## wurtzite GaN with B on 16.7% of the cation sites, stress-free, one quasi-random Ga40B8N48 cell, uniform polarization reversal through the layered hexagonal structure
r2SCAN+rVV10 results
spontaneous polarization (half the charge switched along c): 142.1 μC/cm²
mean travel of the anions relative to the cations: 1.232 Å
effective charge of an anion over its travel: -2.96 e